DFT results

Crystal & System & Functional & Remark & Result \\
\hline
the reaction SiH2CH3* → CH3* + SiH2* on Cu(111) & - & harmonic transition-state theory on rev-vdW-DF2 & this method missed its lab check on barriers & log10(k$_f$/s⁻¹) at 200 °C -1.5; log10(k$_f$/s⁻¹) at 300 °C 0.9; log10(k$_f$/s⁻¹) at 400 °C 2.6; log10 of the reverse rate constant in s⁻¹ at 300 °C, per site at unit coverages 8.9 \\
decomposition of adsorbed CCCC to adsorbed CCC and adsorbed atomic carbon on Si-terminated CoSi$_2$(111) & - & harmonic transition-state theory on r2SCAN+rVV10//rev-vdW-DF2 & the same calculation in rev-vdW-DF2 missed its lab check on barriers; the surface itself rearranges; the saddle has no imaginary mode on a rigid slab & log10(k$_f$/s⁻¹) at 200 °C -6.6; log10(k$_f$/s⁻¹) at 300 °C -3.1; log10(k$_f$/s⁻¹) at 400 °C -0.7; log10 of the reverse rate constant in s⁻¹ at 300 °C, per site at unit coverages 9.1 \\
dissociation of Al(N(CH$_3$)$_2$)(CH$_3$)* into Al(CH$_3$)* and N(CH$_3$)$_2$* on Al-terminated Al$_3$Ti(110) & - & harmonic transition-state theory on optB88-vdW//rev-vdW-DF2 & the same calculation in rev-vdW-DF2 missed its lab check on barriers & log10(k$_f$/s⁻¹) at 200 °C 5.0; log10(k$_f$/s⁻¹) at 300 °C 6.5; log10(k$_f$/s⁻¹) at 400 °C 7.5; log10 of the reverse rate constant in s⁻¹ at 300 °C, per site at unit coverages 8.2 \\
MoO$_2$* → MoO* + O* on Si-terminated tetragonal MoSi$_2$(112) with 12.1 O/nm² preadsorbed & in-plane cell area 1.24 nm² & harmonic transition-state theory on r2SCAN+rVV10//rev-vdW-DF2 & the same calculation in rev-vdW-DF2 missed its lab check on clean surfaces' barriers; the surface itself rearranges; the layer rearranges into a higher form than its reference, and a lower one may exist; the layer has a lower arrangement that the search missed; may include a further rebuilding of the surface & log10(k$_f$/s⁻¹) at 200 °C 1.3; log10(k$_f$/s⁻¹) at 300 °C 3.3; log10(k$_f$/s⁻¹) at 400 °C 4.7 \\
dissociation of adsorbed CH$_3$CH$_2$O into adsorbed CH$_3$CHO and H on Ir(111) & - & harmonic transition-state theory on RPBE//rev-vdW-DF2 & - & log10(k$_f$/s⁻¹) at 200 °C 13.0; log10(k$_f$/s⁻¹) at 300 °C 13.1; log10(k$_f$/s⁻¹) at 400 °C 13.1; log10 of the reverse rate constant in s⁻¹ at 300 °C, per site at unit coverages 10.8 \\
dissociation of adsorbed CH$_2$CHCO into adsorbed CHCHCO and H on Ru(0001) & - & harmonic transition-state theory on r2SCAN+rVV10//rev-vdW-DF2 & the same calculation in rev-vdW-DF2 missed its lab check on barriers & log10(k$_f$/s⁻¹) at 200 °C 12.0; log10(k$_f$/s⁻¹) at 300 °C 12.2; log10(k$_f$/s⁻¹) at 400 °C 12.3; log10 of the reverse rate constant in s⁻¹ at 300 °C, per site at unit coverages 7.8 \\
SiICH$_3$(ads) → CH$_3$(ads) + SiI(ads) on PtSi(011) with Si termination, axes b < a < c & - & harmonic transition-state theory on rev-vdW-DF2 & this method missed its lab check on barriers & log10(k$_f$/s⁻¹) at 200 °C 0.7; log10(k$_f$/s⁻¹) at 300 °C 2.8; log10(k$_f$/s⁻¹) at 400 °C 4.3; log10 of the reverse rate constant in s⁻¹ at 300 °C, per site at unit coverages -1.5 \\
*CH$_3$N(C)CH$_2$CH$_2$N(C)CH$_3$ → *CH$_3$N(C)CH$_2$CH$_2$N(C)CH$_2$ + *H on the Al/Co-terminated CoAl(110) facet & - & harmonic transition-state theory on RPBE//rev-vdW-DF2 & - & log10(k$_f$/s⁻¹) at 200 °C -1.6; log10(k$_f$/s⁻¹) at 300 °C 1.0; log10(k$_f$/s⁻¹) at 400 °C 2.8; log10 of the reverse rate constant in s⁻¹ at 300 °C, per site at unit coverages 4.6 \\
dissociation step *CHCCHCC → *CHCC + *CHC on the (110) facet of IrAl terminated by both Al and Ir & - & harmonic transition-state theory on optB88-vdW//rev-vdW-DF2 & the same calculation in rev-vdW-DF2 missed its lab check on barriers & log10(k$_f$/s⁻¹) at 200 °C -8.6; log10(k$_f$/s⁻¹) at 300 °C -4.7; log10(k$_f$/s⁻¹) at 400 °C -2.0; log10 of the reverse rate constant in s⁻¹ at 300 °C, per site at unit coverages 3.4 \\
the reaction BCl3* → BCl2* + Cl* on Mo(321) & - & harmonic transition-state theory on RPBE//rev-vdW-DF2 & a reactant or product has no intact minimum & log10(k$_f$/s⁻¹) at 200 °C 12.3; log10(k$_f$/s⁻¹) at 300 °C 12.4; log10(k$_f$/s⁻¹) at 400 °C 12.5; log₁₀ of the surface reaction probability per collision from the gas phase at 300 °C 0.0 \\
surface reaction cyclo[CCHCHCHCH](ads) → CHCHCHCCH(ads) on IrSi(011) with Si termination (b < a < c setting) & - & harmonic transition-state theory on RPBE//rev-vdW-DF2 & the barrier may be too low, as DFT didn't follow the whole path & log10(k$_f$/s⁻¹) at 200 °C 2.4; log10(k$_f$/s⁻¹) at 300 °C 4.2; log10(k$_f$/s⁻¹) at 400 °C 5.5; log10 of the reverse rate constant in s⁻¹ at 300 °C 7.3 \\
elementary step CO* -> C* + O* on the Rh(111) surface & - & harmonic transition-state theory on optB88-vdW//rev-vdW-DF2 & the same calculation in rev-vdW-DF2 missed its lab check on barriers & log10(k$_f$/s⁻¹) at 200 °C -17.3; log10(k$_f$/s⁻¹) at 300 °C -12.2; log10(k$_f$/s⁻¹) at 400 °C -8.5; log10 of the reverse rate constant in s⁻¹ at 300 °C, per site at unit coverages -2.7; log₁₀ of the surface reaction probability per collision from the gas phase at 300 °C -11.1 \\
reaction Ti(CH3CH(CH3)O)4(NH3)* → Ti(CH3CH(CH3)OH)(CH3CH(CH3)O)3(NH2)* on N/Ti-terminated TiN(100) & - & harmonic transition-state theory on RPBE//rev-vdW-DF2 & only an estimate, as no saddle converged & log10(k$_f$/s⁻¹) at 200 °C -0.4; log10(k$_f$/s⁻¹) at 300 °C 2.0; log10(k$_f$/s⁻¹) at 400 °C 3.7; log10 of the reverse rate constant in s⁻¹ at 300 °C 1.9 \\
H atom transfer from adsorbed CH$_2$OH to the Si-terminated Mo$_5$Si$_3$(110) surface, leaving HCHO* & - & harmonic transition-state theory on RPBE//rev-vdW-DF2 & - & log10(k$_f$/s⁻¹) at 200 °C 7.5; log10(k$_f$/s⁻¹) at 300 °C 8.4; log10(k$_f$/s⁻¹) at 400 °C 9.1; log10 of the reverse rate constant in s⁻¹ at 300 °C, per site at unit coverages 1.1 \\
reaction Zr(CH3NCH2)* → Zr* + CH3NCH2* on Si-terminated ZrSi2(021) (axes c < a < b) & - & harmonic transition-state theory on RPBE//rev-vdW-DF2 & - & log10(k$_f$/s⁻¹) at 200 °C -3.8; log10(k$_f$/s⁻¹) at 300 °C -1.0; log10(k$_f$/s⁻¹) at 400 °C 1.0; log10 of the reverse rate constant in s⁻¹ at 300 °C, per site at unit coverages 4.9 \\
N–O bond scission of NO* to N* + O* over the Ni/Si termination of NiSi(111) & - & harmonic transition-state theory on r2SCAN+rVV10//rev-vdW-DF2 & the same calculation in rev-vdW-DF2 missed its lab check on barriers & log10(k$_f$/s⁻¹) at 200 °C 11.0; log10(k$_f$/s⁻¹) at 300 °C 11.4; log10(k$_f$/s⁻¹) at 400 °C 11.7; log10 of the reverse rate constant in s⁻¹ at 300 °C, per site at unit coverages -12.6 \\
the reaction CHCHC(CHC)CHC* → CCHC(CHC)CHC* + H* on Ni(111) & - & harmonic transition-state theory on r2SCAN+rVV10//rev-vdW-DF2 & the same calculation in rev-vdW-DF2 missed its lab check on barriers & log10(k$_f$/s⁻¹) at 200 °C 7.8; log10(k$_f$/s⁻¹) at 300 °C 8.8; log10(k$_f$/s⁻¹) at 400 °C 9.5; log10 of the reverse rate constant in s⁻¹ at 300 °C, per site at unit coverages 9.1 \\
SiHI$_2$* → SiI$_2$* + H* on the Si-terminated tetragonal WSi$_2$(112) surface & - & harmonic transition-state theory on optB88-vdW//rev-vdW-DF2 & the same calculation in rev-vdW-DF2 missed its lab check on barriers; no saddle, as the path falls straight to the products & log10(k$_f$/s⁻¹) at 200 °C 8.1; log10(k$_f$/s⁻¹) at 300 °C 8.8; log10(k$_f$/s⁻¹) at 400 °C 9.3 \\
decomposition of adsorbed CH$_2$NH$_2$ to adsorbed CH$_2$ and adsorbed NH$_2$ on the Co(0001) surface & - & harmonic transition-state theory on optB88-vdW//rev-vdW-DF2 & the same calculation in rev-vdW-DF2 missed its lab check on barriers & log10(k$_f$/s⁻¹) at 200 °C 4.0; log10(k$_f$/s⁻¹) at 300 °C 5.7; log10(k$_f$/s⁻¹) at 400 °C 6.8; log10 of the reverse rate constant in s⁻¹ at 300 °C, per site at unit coverages 3.1 \\
surface reaction MoI$_2$_ads + H_ads → MoI_ads + HI_ads on Si-terminated Mo$_3$Si(110) & - & harmonic transition-state theory on RPBE//rev-vdW-DF2 & probably too high; only an estimate, as no saddle converged & log10 of the forward reaction rate per site in s⁻¹ at unit coverages and 200 °C 0.2; log10 of the forward reaction rate per site in s⁻¹ at unit coverages and 300 °C 2.8; log10 of the forward reaction rate per site in s⁻¹ at unit coverages and 400 °C 4.7; log10 of the reverse rate constant in s⁻¹ at 300 °C, per site at unit coverages 11.3 \\
reaction ScCl* → Sc* + Cl* on Al/Sc-terminated Al3Sc(111) precovered with 13.8 Al per nm² & in-plane cell area 1.16 nm² & harmonic transition-state theory on rev-vdW-DF2 & this method missed its lab check on clean surfaces' barriers & log10(k$_f$/s⁻¹) at 200 °C -1.7; log10(k$_f$/s⁻¹) at 300 °C 0.7; log10(k$_f$/s⁻¹) at 400 °C 2.4; log10 of the reverse rate constant in s⁻¹ at 300 °C, per site at unit coverages 11.5 \\
C$_2$H$_2$* + O* -> CHC* + OH* on Pt (111) & - & harmonic transition-state theory on RPBE//rev-vdW-DF2 & - & log10 of the forward reaction rate per site in s⁻¹ at unit coverages and 200 °C -0.8; log10 of the forward reaction rate per site in s⁻¹ at unit coverages and 300 °C 1.7; log10 of the forward reaction rate per site in s⁻¹ at unit coverages and 400 °C 3.4; log10 of the reverse rate constant in s⁻¹ at 300 °C, per site at unit coverages 6.7 \\
Br atom transfer from adsorbed SiBr$_2$N(CH$_3$)$_2$ to the Si-terminated TaSi$_2$(10-12) surface, leaving SiBrN(CH$_3$)$_2$* & - & harmonic transition-state theory on r2SCAN+rVV10//rev-vdW-DF2 & the same calculation in rev-vdW-DF2 missed its lab check on barriers & log10(k$_f$/s⁻¹) at 200 °C 8.1; log10(k$_f$/s⁻¹) at 300 °C 9.0; log10(k$_f$/s⁻¹) at 400 °C 9.6; log10 of the reverse rate constant in s⁻¹ at 300 °C, per site at unit coverages 4.8 \\
AlH$_2$–N(CH$_3$)$_3$ bond cleavage in adsorbed AlH$_2$(N(CH$_3$)$_3$), leaving AlH$_2$* and N(CH$_3$)$_3$*, on the Al/Ni-terminated (110) surface of NiAl & - & harmonic transition-state theory on r2SCAN+rVV10//rev-vdW-DF2 & the same calculation in rev-vdW-DF2 missed its lab check on barriers & log10(k$_f$/s⁻¹) at 200 °C 5.5; log10(k$_f$/s⁻¹) at 300 °C 6.9; log10(k$_f$/s⁻¹) at 400 °C 7.9; log10 of the reverse rate constant in s⁻¹ at 300 °C, per site at unit coverages 8.0 \\
SiCl$_3$F* -> SiCl$_2$F* + Cl* on RhSi(011) with the MnP structure, Si-terminated, in the b < a < c setting & - & harmonic transition-state theory on rev-vdW-DF2 & this method missed its lab check on barriers; further bonds break past the saddle & log10(k$_f$/s⁻¹) at 200 °C 3.7; log10(k$_f$/s⁻¹) at 300 °C 5.2; log10(k$_f$/s⁻¹) at 400 °C 6.3; log10 of the reverse rate constant in s⁻¹ at 300 °C, per site at unit coverages -6.1; log₁₀ of the surface reaction probability per collision from the gas phase at 300 °C -7.6 \\
surface reaction SiH$_3$N(CH$_3$)$_2$(ad) → N(CH$_3$)$_2$(ad) + SiH$_3$(ad) on Si-terminated TiSi$_2$(021) (C49 phase, axis order a < c < b) & - & harmonic transition-state theory on RPBE//rev-vdW-DF2 & the surface itself rearranges; the barrier may be too low, as DFT didn't follow the whole path & log10(k$_f$/s⁻¹) at 200 °C 7.6; log10(k$_f$/s⁻¹) at 300 °C 8.6; log10(k$_f$/s⁻¹) at 400 °C 9.4; log10 of the reverse rate constant in s⁻¹ at 300 °C, per site at unit coverages 2.5; log₁₀ of the surface reaction probability per collision from the gas phase at 300 °C -10.7 \\
Br atom transfer from adsorbed NbBr$_5$ to the Si-terminated NbSi$_2$(10-12) surface, leaving NbBr$_4$* & - & harmonic transition-state theory on optB88-vdW//rev-vdW-DF2 & the same calculation in rev-vdW-DF2 missed its lab check on barriers; it probably has a faster way to split & log10(k$_f$/s⁻¹) at 200 °C 11.3; log10(k$_f$/s⁻¹) at 300 °C 11.6; log10(k$_f$/s⁻¹) at 400 °C 11.8; log10 of the reverse rate constant in s⁻¹ at 300 °C, per site at unit coverages 3.0; log₁₀ of the surface reaction probability per collision from the gas phase at 300 °C 0.0 \\
dissociation of adsorbed SiClN(CH$_3$)$_2$ into adsorbed N(CH$_3$)$_2$ and SiCl on the Si-terminated NiSi$_2$(111) surface & - & harmonic transition-state theory on RPBE//rev-vdW-DF2 & - & log10(k$_f$/s⁻¹) at 200 °C 11.4; log10(k$_f$/s⁻¹) at 300 °C 11.8; log10(k$_f$/s⁻¹) at 400 °C 12.1; log10 of the reverse rate constant in s⁻¹ at 300 °C, per site at unit coverages 10.4 \\